Relaxed structures from a DFT study of the reaction O-SiHCl2* + OH → O-SiHCl(OH)* + Cl (ligand's substitution by a radical; following O-H* + SiHCl3 → O-SiHCl2* + HCl; the grafted Si is bonded to one O of the surface) on α-cristobalite SiO2(101) with 4.9 single silanols per nm²

They can include metastable forms and reference structures, such as a clean host or a free molecule. Learned potentials proposed many of the starting structures, and made any amorphous part.

A slab (Cl2H17O65Si33, net moment 1 μB), relaxed in r2SCAN+rVV10 with the first 40 atoms held:
117
Lattice="12.8567 0 0 -2.0524 12.6918 0 0 0 25" pbc="T T F"
H 7.08 2.814 6
H 3.353 5.987 6
H -0.375 9.16 6
H 8.755 12.333 6
H 1.73 0.184 6.474
H 10.859 3.357 6.474
H 7.132 6.53 6.474
H 3.405 9.703 6.474
O 5.86 1.102 7.332
O 2.133 4.275 7.332
O 11.262 7.448 7.332
O 7.535 10.621 7.332
Si 6.589 2.542 7.355
Si 2.862 5.715 7.355
Si -0.866 8.888 7.355
Si 8.264 12.061 7.355
Si 2.254 0.294 7.843
O 9.266 0.518 7.774
Si 11.383 3.467 7.843
O 5.539 3.691 7.774
Si 7.656 6.64 7.843
O 1.812 6.864 7.774
Si 3.929 9.813 7.843
O 10.942 10.037 7.774
O 0 2.816 7.898
O 9.129 5.989 7.898
O 5.402 9.162 7.898
O 1.675 12.335 7.898
Si 5.232 0.017 8.345
O 2.383 1.84 8.29
Si 1.505 3.19 8.345
O 11.512 5.013 8.29
Si 10.634 6.363 8.345
O 7.785 8.186 8.29
Si 6.907 9.536 8.345
O 4.058 11.358 8.29
O 7.806 2.577 8.414
O 4.078 5.75 8.414
O 0.351 8.923 8.414
O 9.48 12.096 8.414
Si 9.109 1.72 8.849
Si 10.779 11.238 8.847
O 10.408 2.678 8.863
Si 5.377 4.891 8.852
O 6.678 5.848 8.864
Si 1.648 8.065 8.85
O 2.952 9.02 8.866
O -0.773 12.191 8.865
O 5.238 0.633 9.842
O 1.542 3.855 9.809
O 10.644 7.014 9.822
O 6.933 10.157 9.833
O 8.953 1.135 10.347
O 5.192 4.296 10.342
O 1.437 7.496 10.348
O 10.567 10.659 10.337
O 0.151 2.151 11.219
Si 4.63 0.419 11.321
Si 0.895 3.588 11.255
O 9.223 5.374 11.281
Si 10.01 6.787 11.288
O 5.478 8.546 11.322
Si 6.307 9.935 11.299
O 1.815 11.684 11.36
O -0.151 4.765 11.604
O 5.31 11.171 11.618
O 3.622 1.622 11.686
O 9.008 7.997 11.653
Si -1.741 10.855 11.845
Si 9.486 1.38 11.858
Si 5.716 4.513 11.862
Si 1.954 7.653 11.871
O 3.43 7.022 12.035
O -0.282 10.181 11.996
O 10.948 0.747 12.107
O 7.18 3.872 12.07
O 9.598 2.946 12.207
O 5.85 6.085 12.201
O -1.573 12.418 12.217
O 2.085 9.206 12.315
O 5.836 0.456 12.407
Si 12.502 1.102 12.351
O 2.065 3.627 12.364
Si 8.71 4.289 12.373
O 11.203 6.792 12.379
Si 4.961 7.417 12.367
O 7.477 9.962 12.408
Si 1.233 10.582 12.388
Si -0.366 5.893 12.749
Si 5.126 12.321 12.728
O 8.442 0.62 12.839
Si 3.384 2.795 12.788
O 4.673 3.769 12.848
O 0.931 6.86 12.841
Si 8.813 9.129 12.803
O 10.084 10.127 12.848
O -0.131 1.766 13.823
O 8.831 4.885 13.873
O 5.196 7.916 13.894
O 1.373 11.252 13.863
H 0.773 1.737 14.168
O 2.992 2.186 14.236
H 9.715 5.078 14.208
O -0.72 5.185 14.169
O 4.965 11.578 14.169
H -0.375 4.299 14.324
H 4.567 8.511 14.312
O 8.677 8.506 14.286
H 7.906 7.96 14.468
H 1.233 10.694 14.631
H 3.691 1.9 14.841
Si 4.697 11.461 15.738
H 5.802 0.519 16.195
Cl 3.53 9.825 16.16
Cl 5.406 1.827 16.327
H 6.847 11.743 16.315
O 6.04 11.321 16.625

A slab (ClH17O65Si33), relaxed in r2SCAN+rVV10 with the first 40 atoms held:
116
Lattice="12.8567 0 0 -2.0524 12.6918 0 0 0 25" pbc="T T F"
H 7.08 2.814 6
H 3.353 5.987 6
H -0.375 9.16 6
H 8.755 12.333 6
H 1.73 0.184 6.474
H 10.859 3.357 6.474
H 7.132 6.53 6.474
H 3.405 9.703 6.474
O 5.86 1.102 7.332
O 2.133 4.275 7.332
O 11.262 7.448 7.332
O 7.535 10.621 7.332
Si 6.589 2.542 7.355
Si 2.862 5.715 7.355
Si -0.866 8.888 7.355
Si 8.264 12.061 7.355
Si 2.254 0.294 7.843
O 9.266 0.518 7.774
Si 11.383 3.467 7.843
O 5.539 3.691 7.774
Si 7.656 6.64 7.843
O 1.812 6.864 7.774
Si 3.929 9.813 7.843
O 10.942 10.037 7.774
O 0 2.816 7.898
O 9.129 5.989 7.898
O 5.402 9.162 7.898
O 1.675 12.335 7.898
Si 5.232 0.017 8.345
O 2.383 1.84 8.29
Si 1.505 3.19 8.345
O 11.512 5.013 8.29
Si 10.634 6.363 8.345
O 7.785 8.186 8.29
Si 6.907 9.536 8.345
O 4.058 11.358 8.29
O 7.806 2.577 8.414
O 4.078 5.75 8.414
O 0.351 8.923 8.414
O 9.48 12.096 8.414
Si 9.109 1.721 8.845
Si 1.647 8.064 8.849
Si 10.776 11.24 8.846
O 10.409 2.677 8.862
Si 5.378 4.893 8.853
O 6.679 5.848 8.863
O 2.951 9.02 8.867
O -0.77 12.187 8.866
O 5.275 0.616 9.846
O 1.562 3.827 9.826
O 10.657 7.014 9.82
O 6.906 10.152 9.839
O 8.943 1.13 10.335
O 5.191 4.311 10.348
O 1.426 7.478 10.338
O 10.532 10.684 10.339
O 0.178 2.094 11.209
Si 4.661 0.38 11.314
Si 0.919 3.531 11.271
O 9.237 5.353 11.254
Si 10.027 6.764 11.284
O 5.493 8.521 11.344
Si 6.31 9.917 11.321
O 1.822 11.654 11.338
O 3.637 1.581 11.648
O -0.126 4.702 11.633
O 9.025 7.966 11.66
O 5.319 11.142 11.696
Si 9.486 1.372 11.841
Si 11.102 10.835 11.842
Si 5.728 4.511 11.865
Si 1.958 7.613 11.858
O -0.288 10.164 11.91
O 7.192 3.864 12.048
O 3.434 6.99 11.998
O 10.945 0.715 12.057
O 9.623 2.938 12.187
Si 12.487 1.071 12.344
O 5.844 6.072 12.253
O 2.082 9.173 12.293
Si 1.219 10.532 12.331
O -1.572 12.387 12.278
O 5.822 0.406 12.441
O 2.074 3.531 12.406
Si 8.724 4.275 12.353
O 11.222 6.744 12.371
Si 4.948 7.408 12.396
O 7.504 9.937 12.404
O 8.436 0.644 12.822
Si 3.429 2.731 12.772
O 4.694 3.727 12.838
Si -0.35 5.848 12.76
O 0.945 6.819 12.833
Si 8.825 9.095 12.813
Si 5.145 12.314 12.794
O 10.106 10.081 12.853
O -0.201 1.776 13.807
O 8.831 4.877 13.85
O 5.108 7.928 13.916
O 1.338 11.02 13.888
H 0.669 1.716 14.218
O 3.143 2.031 14.218
H 9.706 5.084 14.199
O -0.696 5.151 14.186
H 1.045 11.896 14.153
H -0.44 4.229 14.297
H 4.448 8.509 14.33
O 8.684 8.464 14.29
O 5.044 11.693 14.277
H 7.886 7.966 14.49
H 3.893 1.835 14.788
H 2.567 10.007 14.843
O 3.423 9.81 15.266
Si 4.304 11.139 15.59
Cl 3.06 12.634 16.297
H 5.285 10.812 16.622

A slab (ClH17O65Si33), relaxed in r2SCAN+rVV10 with the first 40 atoms held:
116
Lattice="12.8567 0 0 -2.0524 12.6918 0 0 0 25" pbc="T T F"
H 7.08 2.814 6
H 3.353 5.987 6
H -0.375 9.16 6
H 8.755 12.333 6
H 1.73 0.184 6.474
H 10.859 3.357 6.474
H 7.132 6.53 6.474
H 3.405 9.703 6.474
O 5.86 1.102 7.332
O 2.133 4.275 7.332
O 11.262 7.448 7.332
O 7.535 10.621 7.332
Si 6.589 2.542 7.355
Si 2.862 5.715 7.355
Si -0.866 8.888 7.355
Si 8.264 12.061 7.355
Si 2.254 0.294 7.843
O 9.266 0.518 7.774
Si 11.383 3.467 7.843
O 5.539 3.691 7.774
Si 7.656 6.64 7.843
O 1.812 6.864 7.774
Si 3.929 9.813 7.843
O 10.942 10.037 7.774
O 0 2.816 7.898
O 9.129 5.989 7.898
O 5.402 9.162 7.898
O 1.675 12.335 7.898
Si 5.232 0.017 8.345
O 2.383 1.84 8.29
Si 1.505 3.19 8.345
O 11.512 5.013 8.29
Si 10.634 6.363 8.345
O 7.785 8.186 8.29
Si 6.907 9.536 8.345
O 4.058 11.358 8.29
O 7.806 2.577 8.414
O 4.078 5.75 8.414
O 0.351 8.923 8.414
O 9.48 12.096 8.414
Si 1.648 8.063 8.85
Si 10.775 11.238 8.847
Si 9.11 1.721 8.851
O 10.409 2.678 8.862
Si 5.379 4.892 8.853
O 6.679 5.85 8.862
O 2.949 9.023 8.867
O -0.771 12.185 8.868
O 5.213 0.615 9.844
O 1.556 3.846 9.816
O 10.689 7.024 9.812
O 6.902 10.175 9.833
O 5.213 4.304 10.349
O 1.446 7.464 10.336
O 10.526 10.666 10.335
O 8.957 1.151 10.355
O 0.237 2.1 11.232
O 9.25 5.338 11.192
Si 4.654 0.442 11.345
Si 0.932 3.561 11.269
Si 10.033 6.752 11.253
O 5.499 8.549 11.327
Si 6.307 9.948 11.317
O 1.83 11.715 11.493
O -0.148 4.712 11.616
O 9.011 7.944 11.609
O 3.642 1.644 11.699
O 5.325 11.165 11.726
Si 11.095 10.814 11.839
Si 9.511 1.385 11.861
Si 5.736 4.536 11.867
Si 1.969 7.618 11.859
O -0.29 10.149 11.902
O 3.446 7.006 12.028
O 10.98 0.759 12.072
O 7.207 3.906 12.089
O 9.623 2.952 12.228
O 5.868 6.106 12.208
Si 8.747 4.303 12.338
O 2.076 9.181 12.271
O -1.583 12.362 12.266
O 5.897 0.527 12.37
Si 12.532 1.075 12.362
O 2.093 3.643 12.387
O 11.201 6.747 12.373
Si 4.964 7.436 12.382
O 7.515 9.953 12.391
Si 1.203 10.527 12.374
Si -0.358 5.857 12.744
Si 3.415 2.81 12.811
O 0.935 6.827 12.823
Si 8.806 9.059 12.767
O 10.101 10.032 12.844
Si 5.146 12.36 12.798
O 8.491 0.628 12.853
O 4.701 3.787 12.855
O -0.115 1.754 13.828
O 8.953 5.004 13.797
O 5.012 8 13.895
O 1.208 11.034 13.939
H 0.783 1.727 14.187
H 9.85 4.957 14.155
O -0.728 5.167 14.172
O 8.49 8.34 14.187
O 3.055 2.195 14.263
H 8.713 7.407 14.27
H 5.863 8.234 14.28
O 4.901 11.778 14.286
H -0.335 4.309 14.364
H 1.144 10.34 14.603
H 3.722 1.667 14.736
H 2.023 12.294 14.766
O 4.692 0.18 15.267
Si 4.041 12.114 15.619
H 6.852 0.268 16.543
Cl 3.622 10.313 16.499

A slab (ClH17O65Si33), relaxed in r2SCAN+rVV10 with the first 40 atoms held:
116
Lattice="12.8567 0 0 -2.0524 12.6918 0 0 0 25" pbc="T T F"
H 7.08 2.814 6
H 3.353 5.987 6
H -0.375 9.16 6
H 8.755 12.333 6
H 1.73 0.184 6.474
H 10.859 3.357 6.474
H 7.132 6.53 6.474
H 3.405 9.703 6.474
O 5.86 1.102 7.332
O 2.133 4.275 7.332
O 11.262 7.448 7.332
O 7.535 10.621 7.332
Si 6.589 2.542 7.355
Si 2.862 5.715 7.355
Si -0.866 8.888 7.355
Si 8.264 12.061 7.355
Si 2.254 0.294 7.843
O 9.266 0.518 7.774
Si 11.383 3.467 7.843
O 5.539 3.691 7.774
Si 7.656 6.64 7.843
O 1.812 6.864 7.774
Si 3.929 9.813 7.843
O 10.942 10.037 7.774
O 0 2.816 7.898
O 9.129 5.989 7.898
O 5.402 9.162 7.898
O 1.675 12.335 7.898
Si 5.232 0.017 8.345
O 2.383 1.84 8.29
Si 1.505 3.19 8.345
O 11.512 5.013 8.29
Si 10.634 6.363 8.345
O 7.785 8.186 8.29
Si 6.907 9.536 8.345
O 4.058 11.358 8.29
O 7.806 2.577 8.414
O 4.078 5.75 8.414
O 0.351 8.923 8.414
O 9.48 12.096 8.414
Si 9.109 1.721 8.845
Si 1.647 8.063 8.849
Si 10.776 11.24 8.845
O 10.409 2.677 8.862
Si 5.378 4.892 8.853
O 6.679 5.848 8.863
O 2.95 9.02 8.867
O -0.771 12.187 8.866
O 5.273 0.618 9.845
O 1.56 3.829 9.826
O 10.658 7.015 9.819
O 6.906 10.152 9.84
O 8.949 1.13 10.337
O 5.193 4.311 10.349
O 1.427 7.477 10.337
O 10.529 10.681 10.337
O 0.189 2.092 11.214
Si 4.664 0.38 11.315
Si 0.924 3.533 11.273
O 9.244 5.35 11.251
Si 10.03 6.763 11.283
O 5.5 8.519 11.348
Si 6.315 9.915 11.324
O 1.83 11.653 11.343
O -0.124 4.7 11.641
O 3.638 1.578 11.655
O 9.025 7.963 11.659
O 5.322 11.138 11.703
Si 9.494 1.371 11.842
Si -1.75 10.829 11.836
Si 5.733 4.509 11.865
Si 1.963 7.611 11.856
O -0.283 10.158 11.893
O 7.198 3.863 12.045
O 3.439 6.987 11.994
O 10.954 0.716 12.061
O 9.628 2.937 12.189
Si 12.498 1.066 12.348
O 5.848 6.069 12.256
O 2.089 9.171 12.291
Si 1.22 10.526 12.326
O -1.563 12.38 12.273
O 5.831 0.411 12.436
O 2.083 3.54 12.405
Si 8.73 4.273 12.352
O 11.226 6.747 12.369
Si 4.951 7.406 12.397
O 7.511 9.936 12.405
O 8.446 0.64 12.824
Si 3.432 2.733 12.774
O 4.703 3.721 12.841
Si -0.348 5.852 12.762
O 0.95 6.818 12.833
Si 8.831 9.091 12.813
Si 5.15 12.315 12.796
O 10.115 10.075 12.851
O -0.182 1.76 13.814
O 8.836 4.879 13.848
O 5.106 7.924 13.918
O 1.325 11.006 13.887
H 0.695 1.713 14.211
O 3.134 2.044 14.224
H 9.711 5.082 14.198
O -0.703 5.167 14.192
H 1.002 11.87 14.158
H -0.415 4.259 14.332
H 4.448 8.508 14.329
O 8.695 8.459 14.29
O 5.041 11.704 14.282
H 7.905 7.95 14.489
H 3.884 1.801 14.776
H 2.561 10.009 14.844
O 3.419 9.819 15.266
Si 4.293 11.152 15.59
Cl 3.036 12.646 16.283
H 5.266 10.834 16.633
